First-principles data

We ran r2SCAN meta-GGA on the scandium titanium phosphide ScTiP2 [I4_1/amd, #141] (at the lattice parameters of ScHfP2) and found that its mean nearest-neighbor separation is 2.591 Å and its mean distance d_avg of the 6 nearest atoms from the Ti site is 2.611 Å.
When tetragonal silicon disulfide (biaxially strained by -0.8% in the (001) plane) is calculated with mBJ, the calculated direct gap Eg,dir is 4.205 eV.
We ran TPSS on Ge4RuP4 [P1, #1] (biaxially strained by -1.5% in the (001) plane) and found that its calculated direct gap Eg,dir is 1.367 eV.
We ran r²SCAN+D3(BJ) on Pt2Zr2Se7Te [P3m1, #156] (+1.5% uniaxial strain parallel to [1-100]) and found that its V/N is 24 Å³/atom.
When the yttrium scandium aluminum nitride Y2ScAlN4 [Pmmm, #47] is calculated with HSE06 hybrid DFT, the enthalpy of formation is -1.5 eV atom⁻¹.
When AlCdPSe [R3m, #160] is calculated with GGA-PBEsol (remark: without LO-TO splitting), the highest-frequency Γ mode without LO–TO splitting is 403 1/cm.
We ran HSE06 hybrid DFT on the titanium rhodium nickel boride TiRh2NiB [P4/mmm, #123] and found that its lowest zone-center optical phonon frequency (negative if imaginary) is 110.1 1/cm.
We ran TM on zinc blende Sn0.5Ge0.5 (biaxially strained by +3% in the (001) plane) and found that its near-Fermi-level density of states (DOS, window half-width ≈ 0.2 eV) is 0.042 states/eV per atom and its strain energy is 12.78 meV/atom.
When the niobium molybdenum carbide NbMo2C2 [R-3m, #166] is calculated with HSE06 hybrid DFT, the near-Fermi-level density of states (DOS, window half-width ≈ 0.2 eV) is 0.377 states/eV per atom.
We ran DFT-LDA on B2 CoGa [Pm-3m] (at 9 GPa) (remark: without LO-TO splitting) and found that its highest-frequency Γ mode without LO–TO splitting is 271 1/cm.
When the sodium silver chloride NaAg4Cl5 [I4/mmm, #139] (-0.75% uniaxial strain parallel to [001]) is calculated with GFN1-xTB (tight binding), the strain energy is 0.300 meV/atom and the uniaxial stress (tension positive) is -0.602 GPa.
We ran WC on NaScSTe [Cc] and found that its V/N is 25 Å³/atom.